Computed values

We ran PBEsol on a neutral H interstitial in ordered AlP0.5As0.5 in P3m1 (supercell size: 36 atoms) (remark: doubtful) and found that its total spin moment per cell is 0.250 Bohr magnetons and its largest local spin magnetic moment μ_spin is 0.031 Bohr magnetons.
We ran WC on substitutional Se on the Br site in a sheet of Sc2F3Br3 (1 in every 12 substituted) and found that its total spin moment per cell is 1 Bohr magnetons and its largest local spin magnetic moment μ_spin is 0.685 Bohr magnetons.